DFT results

DFT (r2SCAN) gives a Pb substitutional on Ti in Ti3Sn intermetallic [Pm-3m, #221] (1 out of 24) an average of the 12 shortest interatomic distances from the doping site of 2.997 Å and a ΔV_atom/V_atom of 1.272 %. DFT (r2SCAN) predicts that a Br substitutional on Si in Ca3SiO [Imma, #74] (1 out of 6) (remark: doubtful: the result may have an error that comes from the set-up or the analysis) has an average of the 12 shortest interatomic distances from the doping site of 3.436 Å. DFT (r2SCAN) gives Ti substituting for K in KTaO3 [Pm-3m] (1 in 8) (remark: doubtful: a label or description may not fit the structure that was computed) an average of the 12 shortest interatomic distances from the doping site of 2.717 Å. DFT (r2SCAN) predicts that a Hf substitutional on Ba (site 1 of 2) in Ba3CaRu2O9 (barium calcium ruthenium oxide) [P-3m1, #164] (1 out of 6) has an average of the 12 shortest interatomic distances from the doping site of 2.674 Å and a ΔV_atom/V_atom of -1.972 %. DFT (r2SCAN) predicts that a Ta substitutional on Sr in cubic perovskite SrFeO3 (1 out of 7) (remark: doubtful: the result may have an error that comes from the set-up or the analysis) has an average of the 12 shortest interatomic distances from the doping site of 2.474 Å. DFT (r2SCAN) gives a Mg substitutional on K in KCdN3O6 [R3, #146] (1 out of 4) an average of the 12 shortest interatomic distances from the doping site of 2.531 Å and a ΔV_atom/V_atom of -0.034 %. DFT (r2SCAN) gives Sc substituting for Ba in cubic BaSnO3 [Pm-3m] (14.3% Sc) (remark: doubtful: the result may have an error that comes from the set-up or the analysis) an average of the 12 shortest interatomic distances from the doping site of 2.761 Å. DFT (r2SCAN) predicts that Mn substituting for V in VCo3 [Pm-3m] (1 in 8) (remark: doubtful: the cells may be in different spin or electronic states, so their differences needn't come from the stated change) has an average of the 12 shortest interatomic distances from the doping site of 2.522 Å. hybrid DFT (HSE06) predicts that a Sc substitutional on Ba in Ba3W2O9 (barium tungsten oxide) [R-3c, #167] (1 out of 6) (remark: doubtful: the result may have an error that comes from the set-up or the analysis) has an average of the 12 shortest interatomic distances from the doping site of 2.774 Å. DFT (r2SCAN) predicts that a Sb substitutional on Si in Al5Si (aluminum silicide) [P31m, #157] (1 out of 12) has an average of the 12 shortest interatomic distances from the doping site of 2.922 Å and a ΔV_atom/V_atom of 1.408 %. DFT (r2SCAN) predicts that a Si substitutional on In (site 2 of 2) in AuAg15In4 intermetallic [P4/mmm, #123] (1 out of 8) (remark: doubtful: the cell, or its vacuum, may be too small for this result) has an average of the 12 shortest interatomic distances from the doping site of 2.889 Å. DFT (r2SCAN) gives a Cu substitutional on Pt (site 2 of 2) in Fe4Pt3Ni intermetallic [P4/mmm, #123] (with 16.7% copper) an average of the 12 shortest interatomic distances from the doping site of 2.657 Å and a ΔV_atom/V_atom of -1.874 %. DFT (PBEsol) predicts that Y substituting for Sr in BaSrTiNbO6 [F-43m] (1 in 4) (remark: doubtful: the result may have an error that comes from the set-up or the analysis) has an average of the 12 shortest interatomic distances from the doping site of 2.779 Å. DFT (PBEsol) gives a Re substitutional on Fe in L12 Fe3Ge (with 16.7% rhenium) an average of the 12 shortest interatomic distances from the doping site of 2.595 Å and a ΔV_atom/V_atom of 7.339 %. DFT (PBEsol) predicts that a K substitutional on Cs in Cs2SnF6 (cesium tin fluoride) [Fm-3m, #225] (with 25% potassium) has an average of the 12 shortest interatomic distances from the doping site of 3.296 Å and a ΔV_atom/V_atom of 8.856 %. DFT (r2SCAN) gives a Sr substitutional on Cs in Cs2ThBr5I [I4mm, #107] (1 out of 8) (remark: doubtful: the result may have an error that comes from the set-up or the analysis) an average of the 12 shortest interatomic distances from the doping site of 3.815 Å. DFT (r2SCAN) gives a La substitutional on Yb in Yb4Os7Ge6 (ytterbium osmium germanide) [Im-3m, #229] (1 out of 8) (remark: doubtful) an average of the 12 shortest interatomic distances from the doping site of 3.028 Å. DFT (PBEsol) gives a Re substitutional on In in InBi intermetallic [P4/nmm, #129] (with 6.25% rhenium) an average of the 12 shortest interatomic distances from the doping site of 3.371 Å and a ΔV_atom/V_atom of -2.565 %. DFT (r2SCAN) gives a Lu substitutional on K in rhombohedral KNbO3 [R3m, #160] (1 out of 7) (remark: doubtful: the result may have an error that comes from the set-up or the analysis) an average of the 12 shortest interatomic distances from the doping site of 2.751 Å. DFT (r2SCAN) predicts that a Li substitutional on Ag in Au4Ag intermetallic [I4/mmm, #139] (1 out of 5) has an average of the 12 shortest interatomic distances from the doping site of 2.866 Å and a ΔV_atom/V_atom of -0.804 %. DFT (r2SCAN) gives an In substitutional on Cu in auricupride (AuCu3) (with 16.7% indium) an average of the 12 shortest interatomic distances from the doping site of 2.723 Å and a ΔV_atom/V_atom of 9.618 %. DFT (r2SCAN) predicts that Ge substituting for Al (site 2 of 2) in AgCu15Al4 [P4/mmm] (12.5% Ge) has an average of the 12 shortest interatomic distances from the doping site of 2.582 Å and a ΔV_atom/V_atom of 0.177 %. DFT (PBEsol) predicts that an Yb substitutional on Ba in cubic BaNbO3 (1 out of 8) (remark: doubtful: the cells may differ in a second way, such as a distortion that only some of them made, so their differences needn't come from the stated change) has an average of the 12 shortest interatomic distances from the doping site of 2.859 Å. DFT (r2SCAN) predicts that an Y substitutional on Sr (12-fold site) in Sr2Ta2O7 (strontium tantalum oxide) [Cmcm, #63] (1 out of 8) (remark: doubtful: the result may have an error that comes from the set-up or the analysis) has an average of the 12 shortest interatomic distances from the doping site of 2.734 Å. DFT (PBEsol) predicts that K substituting for Sr (site 3 of 3) in Sr3CaFe4O12 [Amm2] (1 in 6) has an average of the 12 shortest interatomic distances from the doping site of 2.694 Å. DFT (r2SCAN) predicts that Ta substituting for Sr in SrGeO3 [Pm-3m] (1 in 8) (remark: doubtful: the result may have an error that comes from the set-up or the analysis) has an average of the 12 shortest interatomic distances from the doping site of 2.530 Å. DFT (r2SCAN) gives a substitutional Bi atom in bct In (1 out of 32) an average of the 12 shortest interatomic distances from the doping site of 3.396 Å and a ΔV_atom/V_atom of 0.842 %. DFT (r2SCAN) predicts that Hf substituting for Ca in cubic CaSiO3 perovskite [Pm-3m] (1 in 8) (remark: doubtful: the cell's symmetry or starting geometry may have kept it from a lower structure) has an average of the 12 shortest interatomic distances from the doping site of 2.526 Å. DFT (PBEsol) gives a Mg substitutional on Pt in VPt3 intermetallic [Pm-3m, #221] (with 16.7% magnesium) an average of the 12 shortest interatomic distances from the doping site of 2.748 Å and a ΔV_atom/V_atom of 1.210 %. DFT (PBEsol) predicts that a Ta substitutional on Ba in Ba2Nb5O9 (barium niobium oxide) [P4/mmm, #123] (1 out of 4) (remark: doubtful: the result may have an error that comes from the set-up or the analysis) has an average of the 12 shortest interatomic distances from the doping site of 2.701 Å. DFT (r2SCAN) predicts that Au substituting for Cu in L12 PdCu3 [Pm-3m] (8.33% Au) has an average of the 12 shortest interatomic distances from the doping site of 2.672 Å and a ΔV_atom/V_atom of 3.268 %. DFT (r2SCAN) predicts that a Fe substitutional on Pd in Pd3In intermetallic [Pm-3m, #221] (1 out of 24) has an average of the 12 shortest interatomic distances from the doping site of 2.794 Å and a ΔV_atom/V_atom of -0.151 %.